transition-state theory on r2SCAN-D4//PBE0-D3(BJ) predicts that the gas-phase reaction Zr(OtBu)4 + HF → ZrF(OtBu)3 + tBuOH (remark: not checked against measurements; the saddle lies below the separated products; the reactants first form a complex; the barrier from the reactants' complex may be much higher; at the collision or kT/h limit) has a log10(k_obs/s⁻¹) under pseudo-first-order conditions, 100 Pa co-reactant, 200 °C of 6.9. transition-state theory on ωB97M(2)//PBE0-D3(BJ) gives the gas-phase reaction SiMe3(NMe2) + HF → SiMe3F + HNMe2 (remark: not checked against measurements; the barrier from the reactants' complex may be much higher) a log10(k_obs/s⁻¹) under pseudo-first-order conditions, 100 Pa co-reactant, 200 °C of 0.4, a log10(k_obs/s⁻¹) under pseudo-first-order conditions, 100 Pa co-reactant, 300 °C of 0.6 and a log10(k_obs/s⁻¹) under pseudo-first-order conditions, 100 Pa co-reactant, 400 °C of 0.8.